1. OH-terminated Si(111) (one OH per top Si) with 2.6 OH per nm² replaced by Cl, 1.15 nm² cell: HSE06//r2SCAN+rVV10 (remark: r2SCAN+rVV10 missed its lab check on level shifts) change in vacuum level on surface modification, aligned to the potential in the slab interior 0.67 eV
2. diamond(100)-(2×1), with one H on each dimer atom, after replacing 11.9 H per nm² by F, 1.01 nm² cell: HSE06//r2SCAN+rVV10 (remark: r2SCAN+rVV10 missed its lab check on level shifts) change in vacuum level on surface modification, aligned to the potential in the slab interior 3.49 eV
3. β-Si<sub>3</sub>N<sub>4</sub>(0001) with 6.0 OH and 6.0 NH per nm², after adsorbing 0.7 HF per nm², 1.50 nm² cell: r2SCAN+rVV10 (remark: the starting surface has a lower form) change in vacuum level on surface modification, aligned to the potential in the slab interior -0.65 eV
4. initially bare GaN(10-10), after adsorbing 12.2 H per nm², 0.99 nm² cell: HSE06//r2SCAN+rVV10 change in vacuum level on surface modification, aligned to the potential in the slab interior 0.04 eV
5. initially bare TiO<sub>2</sub>-terminated tetragonal SrTiO<sub>3</sub>(001) surface with 2 Cl in place of each of 7.4 O per nm², 1.21 nm² cell: rev-vdW-DF2//r2SCAN+rVV10 (remark: a rebuilt layer, which a real surface needn't reach) change in vacuum level on surface modification, aligned to the potential in the slab interior 1.10 eV
6. H-terminated 4H-SiC(0001) (one H per top Si) with 12.2 H per nm² replaced by I, 0.98 nm² cell: RPBE//r2SCAN+rVV10 (remark: a rebuilt layer, which a real surface needn't reach; on the hexagonally stacked one of this polytype's two terraces; r2SCAN+rVV10 missed its lab check on level shifts) change in vacuum level on surface modification, aligned to the potential in the slab interior 0.77 eV